Simulation summary

| Compound | System | Theory | Remark | Tensile (+) or compressive (−) surface stress along the cell's 5.06 Å axis [N/m] | Surface stress τ transverse to the 5.06 Å unit-cell edge (τ > 0 tensile) [N/m] | Shear surface stress along the 5.06 Å cell edge (absolute value) [N/m] |
|---|---|---|---|---|---|---|
| free-standing Hf0.5Zr0.5O2 slab (parent phase: polar orthorhombic Pca21, orientation: (110), cation layers: 8) | polar axis c, Hf and Zr in alternate planes, with 4 H2O taken up on each face per 37 Å² cell | r2SCAN+rVV10 | not checked against measurements | -0.63 | -0.31 | 0.00 |
| free-standing ZrO2 slab (parent phase: polar orthorhombic Pca21, orientation: (001), cation layers: 6) | polar axis c, with 1 × (Cl⁻ added on the positive face and H⁺ added on the negative face) per 27 Å² cell | r2SCAN+rVV10 | not checked against measurements | 0.90 | -1.49 | 0.88 |